First-principles data

Formula & Symmetry & Functional & Remark & Enthalpy of formation [eV per atom] \\
\hline
Ti6GaPb & Pm-3 & MACE-MPA-0 (machine-learned potential) & - & -0.17 \\
Mg2PbGeO4 & Cm & DFT-LDA & doubtful: the cell isn't fully relaxed & -1.91 \\